Calculated properties

We ran r²SCAN on Zr4RhGe (I422) and found that its bulk modulus B is 130 GPa.
When gadolinium pyrosilicate (#14) is calculated with r²SCAN, the bulk modulus B is 113 GPa.